r2SCAN meta-GGA run on Ca1 Ir2 K3 O9 (No. 194) finished: states at the Fermi level = 0.36 per eV per atom
r2SCAN meta-GGA run on La2Ni3RuP4 (P-4m2) finished: states at the Fermi level = 0.32 per eV per atom
r2SCAN meta-GGA run on Cu1 Rh2 Ti3 (No. 65) finished: states at the Fermi level = 0.72 per eV per atom
r2SCAN meta-GGA run on B2 Ir2 Sc1 (No. 139) finished: states at the Fermi level = 0.34 per eV per atom